DFT results

compound & space group & theory & calculated E_g^dir [eV] \\
\hline
GdMoO5 & P21/c & r2SCAN meta-GGA & 2.73 \\
Sr2Cu(SeO3)3 & P-1 & r2SCAN meta-GGA & 1.48 \\
Be2SeS & P-4m2 & r2SCAN meta-GGA & 3.21 \\
LuY3O6 & C2, #5 & r2SCAN meta-GGA & 4.51 \\